DFT results

formula	symmetry	case	theory	result
ordered Sn$_{1.5}$Ge$_{1.5}$N$_4$	Pm, monoclinic	(001) in-plane biaxial strain of -1%	DFT (PBEsol)	energy relative to the unstrained cell 1.893 meV/atom; mean in-plane stress, positive in tension -2.035 GPa
ZnTe	F$\bar{4}$3m, cubic	(001) in-plane biaxial strain of +1.6%	DFT (r2SCAN)	energy relative to the unstrained cell 3.013 meV/atom; mean in-plane stress, positive in tension 1.035 GPa
SnGe	P63mc	-1.6% uniaxial strain along [11-20]	GFN1-xTB (tight binding)	energy relative to the unstrained cell 1.567 meV/atom; uniaxial stress, positive in tension -1.103 GPa
MnFeNi2	Pmmm	+2% biaxial strain in the (100) plane, other dimensions held	MEAM (force field)	energy relative to the unstrained cell 10.97 meV/atom; mean in-plane stress, positive in tension 7.197 GPa
MnZnS$_2$	Cm, monoclinic	+2% (010) biaxial strain, out-of-plane dimension fixed	PET-OMat-S (machine-learned potential)	energy relative to the unstrained cell 7.494 meV/atom; mean in-plane stress, positive in tension 2.719 GPa
RuPdGe$_2$	P2$_1$, monoclinic	(001) in-plane biaxial strain of -1.2%	MACE-MPA-0 (machine-learned potential)	energy relative to the unstrained cell 2.471 meV/atom; mean in-plane stress, positive in tension -2.239 GPa
Sn$_3$GeSi$_2$N$_8$	Pm, monoclinic	uniaxially strained by +1.5% along [010]	DFT (PBE)	energy relative to the unstrained cell 2.652 meV/atom; uniaxial stress, positive in tension 4.193 GPa
FePd$_2$PtNi$_4$	P4mm, tetragonal	+2.25% strain along [001], no Poisson relaxation	MACE-MPA-0 (machine-learned potential)	energy relative to the unstrained cell 5.095 meV/atom; uniaxial stress, positive in tension 5.510 GPa
WC	P6$_3$mc, hexagonal	(0001) in-plane biaxial strain of +3.6%	MACE-MPA-0 (machine-learned potential)	energy relative to the unstrained cell 49.01 meV/atom; mean in-plane stress, positive in tension 16.45 GPa
β-Si$_3$N$_4$	-	(10$\bar{1}$0) in-plane biaxial strain of -2.4%	RPBE	energy relative to the unstrained cell 18.22 meV/atom; mean in-plane stress, positive in tension -11.63 GPa
tetragonal BaTiO$_3$	P4mm, tetragonal	(110) in-plane biaxial strain of +1%	DFT (PBEsol)	energy relative to the unstrained cell 1.913 meV/atom; mean in-plane stress, positive in tension 2.721 GPa
YSc$_2$AlN$_4$	I4/mmm, tetragonal	uniaxially strained by -1.2% along [001]	DFT (PBE)	energy relative to the unstrained cell 1.893 meV/atom; uniaxial stress, positive in tension -4.352 GPa
CaZnFe$_4$O$_8$	R3m, rhombohedral	uniaxially strained by -1.5% along [1$\bar{1}$00]	rigid-ion Morse (force field)	energy relative to the unstrained cell 1.437 meV/atom; uniaxial stress, positive in tension -2.776 GPa
NbVW$_2$Ge$_4$Si$_4$	Pmmm, orthorhombic	shear strain of +2.25% between the [010] and [100] directions	PET-OMat-S (machine-learned potential)	energy relative to the unstrained cell 1.670 meV/atom; shear stress 1.599 GPa
CSi$_3$	P3m1, trigonal	+2.4% strain along [0001], no Poisson relaxation	Tersoff (force field)	energy relative to the unstrained cell 7.826 meV/atom; uniaxial stress, positive in tension 7.074 GPa
layered perovskite Cs$_3$Sb$_2$Br$_9$	-	uniaxially strained by +2% along [1$\bar{1}$00]	DFT (PBE)	energy relative to the unstrained cell 0.508 meV/atom; uniaxial stress, positive in tension 0.203 GPa
ordered CdSe$_{0.25}$Te$_{0.75}$	Cm, monoclinic	(100) in-plane biaxial strain of +1.2%	PET-OMat-S (machine-learned potential)	energy relative to the unstrained cell 2.035 meV/atom; mean in-plane stress, positive in tension 0.789 GPa
B3 AlP	-	uniaxially strained by +1.5% along [001]	DFT (PBE)	energy relative to the unstrained cell 1.249 meV/atom; uniaxial stress, positive in tension 1.326 GPa
W$_2$MoS$_4$Se$_2$	-	isolated sheet, both in-plane lattice constants changed by +1.5%	Stillinger-Weber (force field)	energy relative to the unstrained cell 5.812 meV/atom; mean in-plane stress, positive in tension 2.038 N/m
SnSi3Ge4	Amm2	-3% biaxial strain in the (010) plane, other dimensions held	DFT (PBE)	energy relative to the unstrained cell 22.39 meV/atom; mean in-plane stress, positive in tension -5.390 GPa
α-quartz SiO$_2$	P3$_1$21, trigonal	+3% (11$\bar{2}$0) biaxial strain, out-of-plane dimension fixed	non-SCC DFTB (tight binding)	energy relative to the unstrained cell 5.373 meV/atom; mean in-plane stress, positive in tension 2.450 GPa
In$_2$GaAlN$_4$	P3m1, trigonal	uniaxially strained by +2.4% along [0001]	GFN1-xTB (tight binding)	energy relative to the unstrained cell 3.535 meV/atom; uniaxial stress, positive in tension 3.192 GPa
MgZnO2	P4/mmm	-1.6% uniaxial strain along [110]	PET-OMAD-S+D3(BJ) (machine-learned potential)	energy relative to the unstrained cell 1.812 meV/atom; uniaxial stress, positive in tension -3.945 GPa
Ag$_2$Na$_2$Cl$_3$Br	Pmm2, orthorhombic	(001) in-plane biaxial strain of +2.4%	PET-OMAD-S (machine-learned potential)	energy relative to the unstrained cell 4.079 meV/atom; mean in-plane stress, positive in tension 1.219 GPa
Hf$_5$C$_2$N$_3$	I4/mmm, tetragonal	uniaxially strained by +1.2% along [001]	PET-OMat-S (machine-learned potential)	energy relative to the unstrained cell 2.292 meV/atom; uniaxial stress, positive in tension 5.020 GPa
ordered Ga$_{1.5}$Al$_{0.5}$O$_3$	Cm, monoclinic	(001) in-plane biaxial strain of +2%	PET-MAD-S 1.6 (machine-learned potential)	energy relative to the unstrained cell 9.453 meV/atom; mean in-plane stress, positive in tension 7.245 GPa
Ru11Mo	Pmm2	+3% uniaxial strain along [100], other dimensions held	GFN1-xTB (tight binding)	energy relative to the unstrained cell 13.05 meV/atom; uniaxial stress, positive in tension 8.861 GPa
ordered GaP$_{0.5}$As$_{0.5}$	P3m1, trigonal	(0001) in-plane biaxial strain of +3%	DFT (PBEsol)	energy relative to the unstrained cell 19.76 meV/atom; mean in-plane stress, positive in tension 4.835 GPa
monoclinic Cu$_6$Sn$_5$	-	(001) in-plane biaxial strain of +3%	MACE-MPA-0 (machine-learned potential)	energy relative to the unstrained cell 10.50 meV/atom; mean in-plane stress, positive in tension 2.899 GPa
rock-salt InN	-	(001) in-plane biaxial strain of -0.75%	DFT (PBE)	energy relative to the unstrained cell 1.273 meV/atom; mean in-plane stress, positive in tension -2.073 GPa
TiHfCN	R3m, rhombohedral	+3.6% strain along [1$\bar{1}$00], no Poisson relaxation	MACE-MPA-0 (machine-learned potential)	energy relative to the unstrained cell 20.41 meV/atom; uniaxial stress, positive in tension 15.99 GPa
LaYO$_3$	P$\bar{3}$m1, trigonal	(0001) in-plane biaxial strain of +1.2%	DFT-LDA	energy relative to the unstrained cell 2.907 meV/atom; mean in-plane stress, positive in tension 2.794 GPa